Simulation summary

Zn, (10-10) film, about 12 Å thick, with Ga for the outermost Zn
functional: DFT-PBE
density of states within about 0.2 eV of the Fermi level: 0.357 states/eV per atom

Mg-Cd compound Mg2Cd (No. 63), (0 0 1) surface, 7.6 Å slab
functional: DFT-PBE
density of states within about 0.2 eV of the Fermi level: 0.455 states/eV per atom

cerium sulfide (CeS), (110) film, slab thickness of about 10 Å
functional: DFT-PBE
remark: doubtful
density of states within about 0.2 eV of the Fermi level: 3.510 states/eV per atom

rutile-type RuO2
functional: DFT-PBEsol
density of states within about 0.2 eV of the Fermi level: 0.559 states/eV per atom